Formula, Space group, Case, Functional, Remark, Result
amorphous Ga-Zn oxide (Ga:Zn = 1:2), -, "O atom (bonded to 1 Ga and 2 Zn; 3.94 Å from the defect) at interstitial H (charge -1; as a hydroxyl; nearest metals Ga at 2.3 Å, Ga at 2.5 Å, Ga at 2.5 Å, Zn at 3.0 Å and Zn at 3.5 Å)", DFT-r2SCAN, "such values missed their lab check; a learned potential made the glass; metals trap two of the electrons, and in HSE06 such forms are almost never as stable as charge +1", C_Q(¹⁷O) 5.12 MHz; electric field gradient asymmetry parameter 0.66
"a-Si₃N₄ (4.3 F nm⁻², 4.3 NH nm⁻²)", -, "etch step (*N)3SiF + H(g) → (*N)2SiHF + *N• (H• breaking the Si-N back bond, from the Si side), reactive Si starting with F, N, N, N neighbours at 1.58, 1.73, 1.77, 1.80 Å, losing its 1.80 Å bond, 1.16 nm² simulation cell", transition-state theory on HSE06-D3(BJ)//r2SCAN+rVV10, "this method missed its lab check on barriers; a lower path may exist; its edge-sharing tetrahedra may be unusually reactive; one patch of a glass that a learned potential made; one site of one small amorphous model; semilocal DFT tends to lower or remove radicals' barriers; the surface is metastable, as it has a lower form", common logarithm of the rate in s⁻¹ per empty site for crossing the barrier from the gas at 1 Torr and 25 °C -5.5; common logarithm of the rate in s⁻¹ per empty site for crossing the barrier from the gas at 1 Torr and 250 °C -1.0; common logarithm of the rate in s⁻¹ per empty site for crossing the barrier from the gas at 1 Torr and 600 °C 1.3
"Ta/Cu(110) (single adatom, 3% biaxial compression)", -, -, RPBE, "the same calculation in r2SCAN+rVV10 missed its lab check on metal adatoms; the adatom is metastable, as it's lower once it enters or rearranges the surface; the adatom is partly embedded, or the surface buckles under it", adatom binding energy relative to the free atom (negative = bound) -4.955 eV
SiH3SiH2SiH2 adsorbed on Si-terminated IrSi(011) (axes b < a < c) precovered with 4.4 PF3 per nm², -, surface cell area 1.57 nm², rev-vdW-DF2, this method missed its lab check on clean surfaces; an adsorbate has partly split; an adsorbed state may be short-lived, ΔE_ads relative to the clean surface (positive = weaker adsorption) 1.54 eV
Al₂O₃ on (001) silicon, -, "O vacancy (charge 0; 6.7 Å into the amorphous Al2O3 from the interface; nearest its centre are Al at 1.6 Å, Al at 1.6 Å and O at 2.4 Å) in a stack", PBEsol on HSE06 geometries, atoms' shifts narrowly missed their lab check; one small model of the interface; includes a wider rearrangement of the stack, "Al 2p ΔBE due to the defect (initial state, single atom, r = 3.1 Å from the defect centre) 0.57 eV; initial-state contribution to the defect-induced O 1s binding-energy shift ΔEB of an individual atom 3.2 Å from the defect center (algebraically lower of 2 distinct shifts at that distance) -0.53 eV; defect-induced initial-state O 1s binding-energy shift for one atom 3.2 Å from the defect center (higher-valued of 2 site types at that distance) 0.13 eV; Al 2p ΔBE due to the defect (initial state, single atom, r = 3.3 Å from the defect centre) 0.13 eV"
dissociation of adsorbed CH₃CH(CH₃)OH into adsorbed CH₃C(CH₃)OH and H on F-precovered Ru(0001) (11.8 F atoms per nm²), -, surface cell area 1.02 nm², harmonic transition-state theory on r2SCAN+rVV10//rev-vdW-DF2, "the same calculation in rev-vdW-DF2 missed its lab check on clean surfaces' barriers; the barrier may be too high, as the path starts above the reactants' lowest state; the barrier may be too low, as DFT didn't follow the whole path; may be too fast, as any rise to the separated fragments isn't counted", log10(kf/s⁻¹) at 200 °C 1.2; log10(kf/s⁻¹) at 300 °C 3.3; log10(kf/s⁻¹) at 400 °C 4.7
Pt monomer on Os(0001), -, -, transition-state theory on r2SCAN+rVV10, this method missed its lab check on barriers, "surface-diffusion hop rate per path, lowest-barrier direction, 25 °C 940000 s⁻¹; surface-diffusion hop rate per path, lowest-barrier direction, 100 °C 1.8e+07 s⁻¹; surface-diffusion hop rate per path, lowest-barrier direction, 250 °C 5.1e+08 s⁻¹; surface-diffusion hop rate per path, lowest-barrier direction, 400 °C 3.2e+09 s⁻¹"
cubic Y₂O₃, -, "antimony dopant on an yttrium site, charge -3, spin 1/2, on the Y site with 6 O at a mean 2.28 Å, about C2 symmetry, nucleus: Sb with 2 O at 2.15 to 2.16 Å, part of the defect and with the most spin", r2SCAN on HSE06 geometries, this charge is never the stable one; the isotropic part lacks core polarization; in a test radical the isotropic part was over 25% off the all-electron value, isotropic HFCC a_iso of antimony-121 -584 MHz; axial hyperfine parameter b of ¹²¹Sb (A∥ = A_iso + 2b) 404 MHz
"Si₀.₅Ge₀.₅(100) with Si–OH and Ge–H on every dimer, alternating sides along the dimer row", -, "Hf atom (in C8H25HfN4; bonded to 4 N, and to O of the surface) of reacted Hf(NMe2)4 (turned into C8H25HfN4 (with H from the slab, on O)), θ = 0.82 nm⁻²", r2SCAN ΔSCF on r2SCAN+rVV10 geometries, "its lab check passed, but had no case like this; one random arrangement of the alloy; its calibration, in a metal, may not carry over; other products may be lower; less sure for a transition metal in a compound", "Hf 4f7/2 binding energy (referenced to the vacuum level of the adsorbate-free surface, calibrated to one measured line) 19.78 eV"
the gas-phase dissociative ionization e⁻ + Cu(nacnac)(SMe2) → Cu(SMe2)⁺ + nacnac + 2 e⁻, -, "nacnac: N,N'-dimethyl-2,4-pentanediiminato", r2SCAN-D4//ωB97X-D3(BJ), not checked against measurements, thermochemical threshold at 0 K 9.90 eV
"I-precovered (6.8 nm⁻²), Al-terminated θ-CuAl₂(001) with adsorbed Al(CH₃)₃", -, surface cell area 1.46 nm², r2SCAN+rVV10//rev-vdW-DF2, the same calculation in rev-vdW-DF2 missed its lab check on clean surfaces; the surface itself rearranges; it binds differently on the clean surface, ΔE_ads relative to the clean surface (positive = weaker adsorption) 0.59 eV
amorphous In-Ga-Zn oxide (In:Ga:Zn = 1:1:4), -, "O atom (bonded to 2 Ga and 2 Zn at 1.91 to 2.10 Å), defect-free, quenched sample 6", DFT-r2SCAN, such values missed their lab check; a learned potential made the glass, C_Q(¹⁷O) 1.64 MHz; electric field gradient asymmetry parameter 0.38
CO(ad) → C(ad) + O(ad) on Mo(321) (CO precoverage: 9.0 nm⁻²), -, surface cell area 1.11 nm², harmonic transition-state theory on rev-vdW-DF2, this method missed its lab check on clean surfaces' barriers; the surface itself rearranges; the layer rearranges into a lower form than its reference; the layer has a lower arrangement that the search missed; counts from the reactant's rearranged layer; the search may have missed a lower arrangement of the layer; no saddle was found on the path, log10(kf/s⁻¹) at 200 °C 13.0; log10(kf/s⁻¹) at 300 °C 13.1; log10(kf/s⁻¹) at 400 °C 13.1
WSe₂, -, "W PKA, 2H, PKA with 6 Se neighbours, 150 atoms, T = 0 K, r2SCAN+rVV10 lattice, direction [-0.32 1 -0.68 -0.47], 16° from the closest bond vector, passing 0.7 Å from the Se atom 2.4 Å ahead, one run with E_PKA = 29.7 eV", r2SCAN molecular dynamics, -, "t(E_pot,max) 187.3 fs; distance of the primary knock-on atom (PKA) from its initial position when the potential energy is highest 3.96 Å; minimum Se–Se pair separation r_min attained in the simulation box 1.84 Å; minimum Se–W distance reached in the cell 1.81 Å; minimum W–W pair separation r_min attained in the simulation box 2.32 Å"
Pd at the coincidence interface of Ir(111) with Ti-terminated TiN(111), -, "one solute atom per 1.02 nm², matched at 16:13 surface cells, rotated by 13.9°, TiN strained by 0.8% and 0.8%", DFT-r2SCAN, "not checked against measurements; an idealized interface, with no sites tried inside the TiN", solute segregation energy to the lowest-energy site from a substitutional site in bulk Ir (negative if bound) -0.25 eV
hydroxylated monoclinic ZrO₂(1̄11) surface (4.5 bridging OH/nm²), -, "C atom (bonded to H, N and 2 C; C-N 1.48 Å, C-C 1.53 to 1.54 Å) of intact adsorbed SiH3(NiPr2), θ = 0.75 nm⁻²", r2SCAN+rVV10, a bond of the surface opens, length of the C–H bond 1.09 Å; height z (z = 0 at the top heavy atom of the adsorbate-free surface) 2.9 Å
ZrHfO₄, Pc, "complex formed by a lanthanum dopant on a zirconium site and a lanthanum dopant on a zirconium site, polar orthorhombic phase, Hf and Zr in alternate (001) planes, charge -1, spin 1/2, about C1 symmetry, nucleus: O with 1 O at 2.06 Å, 2 Hf at 2.17 to 2.36 Å and 2 Zr at 2.23 to 2.27 Å, 2.06 Å from the atom with the most spin", DFT-HSE06, this charge is never the stable one, p-projected spin magnetization within the atom's PAW sphere 0.348 electrons
clean Rh(111) surface, -, "surface Rh atom (bonded to 9 Rh, and to N of the adsorbate; 0.1 Å above the adsorbate-free surface's top heavy atom) beside intact adsorbed HNEtMe, θ = 1.01 nm⁻²", r2SCAN+rVV10, -, d_min(Rh–Rh) 2.69 Å; longest Rh–Rh bond length 2.75 Å; substrate–adsorbate bond distance d(Rh–N) 2.16 Å
"Ir(111), with a quarter layer of O in fcc hollows (2×2)", -, "C atom (bonded to 3 H and N; C-N 1.38 Å; one of 3 alike) of intact adsorbed Al(NMe2)3, coverage 0.98 per nm²", PBEsol ΔSCF on r2SCAN+rVV10 geometries, not checked against measurements, "core-level C 1s binding-energy shift (relative to C bonded to 3 H and N in gaseous Al(NMe2)3, after adding the adsorbate-free surface's work function) -0.57 eV"
"SiO₂(101) (α-cristobalite, 4.9 single silanols/nm²)", -, "band of the symmetric C-H stretch of CH3 bonded to C (one mode per cell) at the reacting site after the step Hf-O-H* + ZnEt2 → Hf-O-ZnEt* + C2H6 (earlier: HfCl4 binds at O-H and loses Cl as HCl, then H2O replaces the grafted group's Cl with OH, releasing HCl (three times)), cell area 1.6 nm²", rev-vdW-DF2, not checked against measurements; the product may have lower forms, infrared intensity per cell for polarization perpendicular to the surface 3.0 km/mol
interstitial copper near the interface of SiO₂ on Si₃N₄, -, "0.5 Å into the amorphous SiO2 from interface 2, bonded to 2 N + 2 O at charge +2, bonded to 1 N + 1 O + 2 Si at charge -1", HISS, one site in one model; one charge is only metastable; its depth differs with its charge; the same calculation in HSE06 missed its lab check, thermodynamic charge-state transition energy (+2/+1) measured from the valence band top of amorphous Si₃N₄ -0.09 eV
alpha-Al2O3, R-3c, "Mg on Al's site next to Mg on Al's site, charge +1, spin 3/2, about C1 symmetry, nucleus: Mg with 6 O at 1.94 to 2.18 Å, part of the defect, 1.99 Å from the atom with the most spin", DD-PBE0 on HSE06 geometries, the ground state is unsure, CQ(²⁵Mg) 12.7 MHz; net spin within the atom's Voronoi cell 0.005 electrons
"polar orthorhombic (Pca21) Hf0.5Zr0.5O2 with Sr on 3.12% of the cation sites, compensating vacancies on 1.56% of the O sites and uncompensated vacancies on 1.56% of the O sites", -, "stress-free, one quasi-random Zr16Hf15SrO62 cell, uniform polarization reversal with oxygen crossing the cation planes, through Pbcm", r2SCAN+rVV10, -, average anion displacement relative to the cations 0.710 Å; effective anion charge averaged over the switching path -2.02 e
wurtzite GaN, P63mc, "Li on Ga's site next to P on N's site, charge -1, spin 1/2, about C3v symmetry, nucleus: Li with 3 N at 1.95 to 1.96 Å, 1 P at 2.37 Å and 3 Ga at 2.69 Å, part of the defect, 2.37 Å from the atom with the most spin", PBEsol on HSE06 geometries, -, ⁷Li Fermi contact coupling A_iso 1.30 MHz; axial component b of the ⁷Li hyperfine tensor (A∥ = A_iso + 2b) 1.66 MHz; quadrupole coupling constant χ(⁷Li) -0.35 MHz; net spin within the atom's Voronoi cell 0.040 electrons
surface dissociation step SiH₂I₂* + * → SiH₂I* + I* on Si/Ti-terminated Ti₅Si₃(0001), -, -, r2SCAN+rVV10//rev-vdW-DF2, "not checked against measurements; run without spin, with rev-vdW-DF2's change with spin added; the program warned about an electronic state; an adsorbate has partly split", ΔE_rxn (species adsorbed separately) -1.91 eV
aqueous cleavage of the Sn-O bond of Sn(CH3)(OH)2-OSn(OH)2CH3 (a cluster model of a tin-oxo resist) by HO2⁻ (keeping its O-O bond), -, "with 3 more explicit water molecules and 1 mol dm⁻³ etchant, entering group attaches to the metal first, not the most favourable route found", PBE0-D3(BJ)/SMD//B3LYP-D4, "this method missed its lab check; the metal has fewer neighbors than in many solids, so may react far more easily than its film; the metal may hold too few waters; ωB97M-V's barriers on metals are below measured ones; forms with a further bridge, which can be much lower, were left out", "overall free-energy barrier ΔG‡ (25 °C, largest climb from the reactants or any earlier minimum) 33.9 kJ/mol"
gaseous MoCl4(thf)2⁻, -, anion of: tetrachlorobis(tetrahydrofuran)molybdenum, ωB97M-V//ωB97X-D3(BJ), -, 2S+1 (ground state) 4
interstitial hydrogen in amorphous indium hafnium oxide (In:Hf = 5:1), -, averaged across sites, HSE06 (relaxed in HSE06), a learned potential made the glass; not checked against measurements, "lowest single-hop barrier for proton transfer to another O, charge +1 0.68 eV"
Si(110) slab with H atoms on the remaining surface sites, -, "band of the Ge-Si stretch of SiH3 bonded to Ge (one mode per cell) at the reacting site after the step Si2H6(g) → SiH3* + SiH3* (at two bonded surface atoms (bare Si and bare Ge)), cell area 1.3 nm²", DFT-PBEsol, the product may have lower forms, average length of the stretching bonds 2.394 Å
W, Im3̄m, "ordered alloy formed by replacing 1 out of every 16 W atoms with Mg, uncharged W₁₅Mg ordered cell, symmetry Pm-3m, pulled along [100] under uniaxial stress", RPBE, -, tensile Cauchy stress σ at a strain of 15% 23.7 GPa; tensile Cauchy stress σ at a strain of 17.5% 23.2 GPa
hexagonal La₂O₃, -, "complex formed by an aluminum dopant on a lanthanum site and an oxygen vacancy defect, charge -2, spin 1, on the O site with 4 La at a mean 2.39 Å, about C1 symmetry, nucleus: La with 7 O at 2.31 to 2.75 Å, 8.73 Å from the atom with the most spin", DFT-HSE06, the ground state is unsure; probably depends on the cell's size, net spin within the atom's Voronoi cell 0.007 electrons; d-orbital spin population in the atom's PAW sphere 0.004 electrons; Nf↑ − Nf↓ in the atom's PAW sphere 0.002 electrons
freestanding (111)-oriented brookite (Pbca) TiO₂ film 4 cation layers thick, -, "reference cell for hkl: 9.2 × 5.4 × 5.1 Å, adsorbate loading per face: 4 H₂O per 74 Å²", r2SCAN+rVV10, not checked against measurements; sensitive to the arrangement of H; the k-mesh can miss a band edge, "electron affinity from the bulk CBM, averaged over both surfaces 3.96 eV"